compound, space group, method, density of states at the Fermi level with spin-orbit coupling [per eV per atom]
Zr₂AuIn intermetallic, I4/mmm, r2SCAN, 0.71
ordered W₀.₇₅Mo₀.₂₅, I4/mmm, r2SCAN, 0.38